DFT results

HSE06 + SOC predicts that n-type carriers in Na3RuH7 (space group P42/mnm) has a Seebeck coefficient at 600 K (doping 1e+18 per cm³) of -628 μV/K, a Seebeck coefficient at 600 K (doping 1e+19 per cm³) of -430 μV/K, a Seebeck coefficient at 600 K (doping 1e+20 per cm³) of -234 μV/K and a Seebeck coefficient at 600 K (doping 1e+21 per cm³) of -73 μV/K.